{"formula": "ferroelectric Pca2_1 Hf₀.₅Zr₀.₅O₂(001) film sandwiched between Ti-terminated TiN(111) electrodes under short-circuit conditions", "case": "8 cation planes thick, ordered alloy, rock-salt TiN strained to fit the film, abrupt single-domain model, polarization counted from cubic fluorite, polarized from bottom to top, with one O vacancy between cation planes 5 and 6 from the bottom, on a site that is threefold in the bulk, one per 79 Å², neutral cell, planes counted from the interface that the polarization points away from", "xc": "r²SCAN+rVV10", "remark": "not checked against measurements; the film became distorted at an interface", "defect-induced band shift in cation layer 7 with respect to the Fermi level [eV]": 0.01, "defect-induced band shift in cation layer 8 with respect to the Fermi level [eV]": 0.00}
{"formula": "a shorted capacitor of wurtzite Al0.67Sc0.33N (0001) between Pt(111) electrodes", "case": "8 cation planes thick, ordered alloy with zigzag chains of the rarer cation, fcc Pt strained to fit the film, abrupt single-domain model, polarized from bottom to top, with one added H atom in the layer of cation plane 6 from the bottom, one per 55 Å², neutral cell, planes counted from the interface that the polarization points away from", "xc": "r²SCAN+rVV10", "remark": "not checked against measurements", "defect-induced band shift in cation layer 7 with respect to the Fermi level [eV]": -0.48, "defect-induced band shift in cation layer 8 with respect to the Fermi level [eV]": -0.22}
{"formula": "a shorted capacitor of wurtzite Al0.67Sc0.33N (0001) between Ti-ended TiN(111) electrodes", "case": "8 cation planes thick, ordered alloy with zigzag chains of the rarer cation, rock-salt TiN strained to fit the film, abrupt single-domain model, polarized from bottom to top, with one added N atom in the layer of cation plane 2 from the bottom, one per 55 Å², neutral cell, planes counted from the interface that the polarization points away from", "xc": "r²SCAN+rVV10", "remark": "not checked against measurements; the electrode is strained by up to 5.6%", "defect-induced band shift in cation layer 7 with respect to the Fermi level [eV]": 0.08, "defect-induced band shift in cation layer 8 with respect to the Fermi level [eV]": 0.04}